{"compound": "Y3Al3In2N8", "space_group": "P2/m", "system": "on the lattice of Y3Sc3In2N8", "method": "LAK", "hole mass (harmonic mean over directions) [m_e]": 0.704}